Calculated properties

crystal  symmetry  case  method  result  observed
hexagonal Si3N4 (trisilicon tetranitride)  P63/m, #176  K hopping between interstitial positions, β-phase, charge state +1  HSE06  migration barrier (along [0 0 1]) 0.09 eV  -
4H-germanium  -  substitutional Ga impurity, 4f (1/3, 2/3, z) with z = 0.16  r2SCAN with HSE06 band edges  transition level above valence band (0/-1) 0.02 eV; transition level below conduction band (0/-1) 0.55 eV  Ge (diamond, Fd-3m): defect level above the valence band = 0.0108 eV (for Ga, acceptor), defect level above the valence band = 0.011 eV (for Ga, acceptor)